Calculated properties

Q: What does PBEsol on HSE06 geometries give for Sc_Ge in tetragonal GeO2 (charge 0, spin 1/2, about Cs symmetry, nucleus: Sc with 6 O at 1.96 to 2.16 Å, part of the defect, 2.16 Å from the atom with the most spin)?
A: The integrated spin magnetization in the atom's Voronoi volume is -0.006 electrons.

Task: estimate the RPBE//rev-vdW-DF2 result for CH3CHCHC(ads) → CH2CHCHC(ads) + H(ads) on Al-terminated Ni2Al3(10-11) (remark: not checked against measurements).
Answer: reaction energy with each species adsorbed separately -0.13 eV